Calculated properties

According to HSE, Ba₂MgAl₂As₄(201̄) [C2/m, no. 12] (outermost layer a half-occupied layer of Mg, subsurface As, from the bulk band edges) has a VBM depth below vacuum of 3.6 eV. At the r²SCAN level, the (100) facet of MnSiN₂ (manganese silicon nitride) [Pna2₁, no. 33] (outermost layer N, subsurface MnSi, from the bulk band edges) shows a VBM depth below vacuum of 4.7 eV. According to r2SCAN+rVV10, PSe(101̄) [P2₁/c, no. 14] (outermost layer Se, subsurface P, from the bulk band edges) has a VBM depth below vacuum of 5.8 eV. According to r2SCAN+U, K₂Fe(SO₄)₂·6H₂O Tutton salt(010) (outermost layer O, subsurface H, from the bulk band edges) has a VBM depth below vacuum of 5.0 eV. At the r2SCAN+rVV10 level, RbBiSiS₄(010) [P2₁/c, no. 14] (outermost layer a half-occupied layer of S, subsurface a half-occupied layer of S and S, from the bulk band edges) shows a VBM depth below vacuum of 6.2 eV. At the HSE level, Bi₃SbTe₆(001) [P2₁/m, no. 11] (outermost layer Te, subsurface Bi and Te, from the bulk band edges) shows a VBM depth below vacuum of 5.0 eV. At the HSE level, the (010) surface of CuNbO3F [P-1] (ending in O over Cu, from the bulk band edges) shows a VBM depth below vacuum of 8.5 eV. At the HSE level, BiScO₄(311) [Cmmm, no. 65] (outermost layer O, subsurface O and BiSc, from the bulk band edges) shows a VBM depth below vacuum of 7.3 eV. At the HSE level, the (010) surface of BiCuPtS3 [P212121] (ending in BiCuPtS3 over BiCuPtS3, from the bulk band edges) shows a VBM depth below vacuum of 5.7 eV. According to HSE, C₁₃H₁₃AgN₄O₃S(010) [P1̄, no. 2] (outermost layer H, subsurface 2 H and C, from the bulk band edges) has a VBM depth below vacuum of 5.7 eV. At the HSE level, the (11-20) surface of La6IrO12 [R-3] (ending in La over O, from the bulk band edges) shows a VBM depth below vacuum of 4.5 eV. At the HSE level, the (101) facet of Ca₅(AsO₄)₃F (calcium arsenate fluoride) [P1̄, no. 2] (outermost layer a half-occupied layer of O, subsurface Ca, a half-occupied layer of O and O, from the bulk band edges) shows a VBM depth below vacuum of 7.6 eV.